Q: What does PBEsol give for AlMn3C in #221?
A: The ΔH_f is -0.20 eV/atom.

Q: What does r2SCAN+U+rVV10 give for CsLiCo2Si4O10F2 in C2/m?
A: The mass density is 3.80 g cm⁻³ and the decomposition energy (negative if stable) is -44 meV atom⁻¹.